Comparing methods with experiment: density

As4Se4 (P21/c)
- measured: 4.811 g/cm³ (monoclinic)
- calculated, r2SCAN+D4: 4.68 g/cm³
- calculated, DFT (r2SCAN): 4.36 g/cm³
- calculated, HSE06+D3: 5.23 g/cm³

ν-DyBO3 (P-1)
- measured: 7.113 g/cm³ (χ-DyBO3 (triclinic), polymorph made under high pressure)
- calculated, DFT (r2SCAN): 6.66 g/cm³
- calculated, DFT (PBE): 6.41 g/cm³
- calculated, r2SCAN0: 6.74 g/cm³

Lu3Fe5O12 (Ia-3d)
- measured: 7.148 g/cm³ (garnet, theoretical density from lattice constant)
- calculated, r2SCAN+U: 7.15 g/cm³

1M-K3Co(CN)6
- measured: 1.906 g/cm³ (monoclinic)
- measured: 1.91 g/cm³ (298 K)
- measured: 1.878 g/cm³ (298 K)
- measured: 1.87 g/cm³ (single crystal)
- calculated, DFT (r2SCAN): 1.92 g/cm³

ZnO2 (Pa-3)
- measured: 5.6 g/cm³ (cubic, X-ray density, Z = 4)
- measured: 5.5 g/cm³ (298 K)
- calculated, DFT (PBEsol): 5.576 g/cm³
- calculated, DFT (r2SCAN): 5.59 g/cm³
- calculated, hybrid DFT (HSE06): 5.548 g/cm³

Hg5CrO6 (C2/c)
- measured: 8.91 g/cm³ (wattersite)
- calculated, r2SCAN+U: 8.75 g/cm³

A15 Mo3Si
- measured: 8.97 g/cm³ (cubic, theoretical density)
- measured: 8.968 g/cm³ (X-ray)
- measured: 8.7 g/cm³ (A15)
- measured: 8.9 g/cm³ (A15)
- calculated, DFT (PBEsol): 9.13 g/cm³
- calculated, DFT-LDA: 9.245 g/cm³
- calculated, DFT (PBE): 8.874 g/cm³

Sn2SiS4 (P21/c)
- measured: 3.869 g/cm³ (monoclinic, X-ray density)
- calculated, r2SCAN+rVV10: 3.75 g/cm³
- calculated, rev-vdW-DF2: 3.871 g/cm³